PBE predicts that the (110) facet of titanium tin selenide TiSnSe4 in No. 74 (film thickness 10.4 Å) has an IP of 5.70 eV.

PBEsol gives Nb3WO8 in C2/m a density of states within about 0.4 eV of the Fermi energy of 0.445 states/eV per atom.

r2SCAN+rVV10 gives a neutral P vacancy (site 3 of 6) in Al5InGa2P6As2 in P1 (32-atom cell, from the pure elements) (remark: doubtful: it includes the strain energy of another functional's geometry) an E_form of 4.43 eV.

rVV10 predicts that Bi(Te) in ordered HfSSe0.5Te0.5 in No. 156 (1 out of 4) (remark: doubtful) has a density of states within about 0.4 eV of the Fermi energy of 0.269 states/eV per atom.